CoNi$_2$Sn$_4$ intermetallic in R-3m, #166, substitutional Al on the Ni site, doped with 12.5% aluminum; PBEsol; mean density of states in a window of roughly ±0.4 eV centred on E$_F$ 0.533 states/eV per atom
zincblende aluminum arsenide in F-43m, #216, neutral Al-on-As antisite, supercell of 54 atoms; LDA; total spin magnetic moment of the cell 1.998 μB; largest atomic spin magnetic moment 0.158 μB
lanthanum zinc carbide LaZnC in C2/m, #12, substitutional Mg on the Zn site, 1 in every 8 substituted; vdW-DF-C09 (remark: doubtful: it includes the strain energy of another functional's geometry); substitution energy E$_{sub}$ 0.77 eV
CaZnPH in P6$_3$mc, #186; BLYP (remark: doubtful: it includes the strain energy of another functional's geometry); E$_f$ -0.79 eV/atom